Calculated properties

* loss of one Cl atom from adsorbed MoO$_2$Cl$_2$ to the Mo(321) surface, leaving MoO$_2$Cl* and Cl*, at a hydrogen precoverage of 10.8 atoms per nm², 1.11 nm² cell: optB88-vdW//rev-vdW-DF2 (remark: the same calculation in rev-vdW-DF2 missed its lab check on clean surfaces' barriers; the layer rearranges into a higher form than its reference, and a lower one may exist; the top lies below the separated reactants or products) apparent activation energy relative to the gas-phase reactant -4.29 eV
* reaction Ru(cymene)(tmm)* → Ru(cyclo[C(CH(CH3)2)CHCHC(CH2)CHCH])(tmm)* + H* on Ru(0001) precovered with 10.1 H per nm², 1.59 nm² cell, cymene: p-cymene, tmm: trimethylenemethane: r²SCAN+rVV10//rev-vdW-DF2 (remark: the same calculation in rev-vdW-DF2 missed its lab check on clean surfaces' barriers; the search may have missed a lower arrangement of the layer; any barrier to entering the layer is left out) apparent activation energy relative to the gas-phase reactant -1.48 eV
* splitting of chemisorbed HF into fluorine and hydrogen adatoms on Rh(111) pre-covered by fluorine at 13.9 atoms/nm², 1.01 nm² cell: RPBE//rev-vdW-DF2 apparent activation energy relative to the gas-phase reactant 3.27 eV, ΔΔE_TS (covered − clean, each vs. gas phase) 2.50 eV
* the reaction SiHI3* → SiI3* + H* on Si-terminated NbSi2(10-12): RPBE//rev-vdW-DF2 (remark: the path may rise further; only an estimate, as no saddle converged) apparent activation energy relative to the gas-phase reactant 0.20 eV
* the reaction Ir(EtCp)(cod)* → Ir(cyclo[C(CHCH3)CHCHCHCH])(cod)* + H* on Ir(111) precovered with 1.2 (EtCp) per nm², 1.61 nm² cell, cod: 1,5-cyclooctadiene: optB88-vdW//rev-vdW-DF2 (remark: the same calculation in rev-vdW-DF2 missed its lab check on clean surfaces' barriers; the barrier may be too high, as the path starts above the reactants' lowest state; any barrier to entering the layer is left out) apparent activation energy relative to the gas-phase reactant -0.49 eV
* reaction Co(iPr-amd)2* → Co(iPr-amd)* + iPr-amd* on Co/Si-terminated CoSi(100), iPr-amd: N,N'-diisopropylacetamidinate: optB88-vdW//rev-vdW-DF2 (remark: the same calculation in rev-vdW-DF2 missed its lab check; the barrier may be far too high, as the path may not begin at the reactant's lowest pose; only an estimate, as no saddle converged) apparent activation energy relative to the gas-phase reactant -3.10 eV
* dissociation of adsorbed SiBr$_3$N(CH$_3$)$_2$ into SiBr$_2$N(CH$_3$)$_2$* and Br* on Si-terminated t-MoSi$_2$(112) (tetragonal): RPBE//rev-vdW-DF2 apparent activation energy relative to the gas-phase reactant 1.08 eV
* dissociation of adsorbed Al(CH$_3$CH(CH$_2$)CH$_3$)2Cl into adsorbed Al(CH$_3$CH(CH$_2$)CH$_3$)Cl and CH$_3$CH(CH$_2$)CH$_3$ on Al/Ir-terminated IrAl(110): RPBE//rev-vdW-DF2 apparent activation energy relative to the gas-phase reactant 0.22 eV